Calculated properties

Formula, Symmetry, System, Functional, Average electron effective mass (G0W0) [m_e]
TaOI2Br, C2/m, "start: r²SCAN, carriers: electrons", "G0W0 from r²SCAN, with spin-orbit coupling where it matters, averaged at 300 K, over all directions", 6.08